First-principles data

orthorhombic Ni5YGe2Si (Cmcm, no. 63) by DFT-r2SCAN → volume 14 Å³ per atom